With optB86b-vdW, we obtain for Cd(NH₃)(NH₂)I [No. 8] a heat of formation of -0.35 eV/atom. With r2SCAN meta-GGA, we obtain for KTl [No. 174] (remark: the magnetic order is undecided) a magnetization M of 0.07 μB per atom. Calculations on CaGaSiH [No. 156] with HSE06 hybrid DFT yield a computed E_gap of 0.72 eV. With r2SCAN linear response, mean field, we obtain for LiTl2FeCl6 [P4/mbm] (transition: Néel) a mean-field Néel temperature T_N from linear-response theory of 510 K. With r2SCAN meta-GGA, we obtain for HfTiNi6 [P63/mmc] a magnetization M of 0.00 μB per atom. With r2SCAN+U, we obtain for CuNiF₅ [No. 5] a heat of formation of -1.88 eV/atom. With r2SCAN meta-GGA, we obtain for CsAgF4 [C2/m] a D_calc of 4.76 g/cc, an energy relative to competing phases of 21 meV/atom and an atomization energy per atom of 3.09 eV/atom. With r2SCAN+rVV10, we obtain for Li₂Mg(CO₃)₂ [No. 2] a magnetization M of 0.00 μB per atom. With r2SCAN meta-GGA, we obtain for CaMg₃Mn₂N₄ [No. 156] a heat of formation of -0.74 eV/atom. With r2SCAN meta-GGA, we obtain for Lu₃NiAl₃Ge₂ [No. 189] a D_calc of 8.27 g/cc, an energy relative to competing phases of -40 meV/atom, an atomization energy per atom of 4.80 eV/atom and an electronic DOS g(E_F) of 0.37 per eV per atom. Calculations on Tl₂Hg₃Se₄ [No. 15] with r2SCAN meta-GGA yield a heat of formation of -0.34 eV/atom. With r2SCAN+D4, we obtain for HgPtO₂ [No. 14] (spin-unpolarized) an atomic volume of 14.8 A^3/atom.